Simulation summary

Ge3Cl8 [F-43c]
functional: HSE06+D3(BJ)
calculated minimum vertical band gap: 4.778 eV